DFT results

* Pt3S2Se4 (C2/m): PBE+D3(BJ) mean distance from S to its 3 nearest neighbours 2.408 Å
* Sn8Se7S (Cm): rev-vdW-DF2 mean distance from S to its 3 nearest neighbours 2.685 Å, mean distance from Se to its 3 nearest neighbours 2.817 Å